First-principles data

Calculations on Au replacing Pt in ScPtGe [Pnma, No. 62] (1 in 8) with r2SCAN yield a lattice constant a of 6.656 Å, a lattice constant b of 4.228 Å, a lattice constant c of 7.454 Å, a mean distance from the doped site to its 10 nearest neighbours of 2.860 Å and a change in volume per atom of 0.714 %.
Calculations on a film with its surfaces parallel to the (0001) planes of MoPt3Pd3 (about 9 Å thick (on the ordered crystal's own axes)) with r2SCAN yield a work function of 5.22 eV.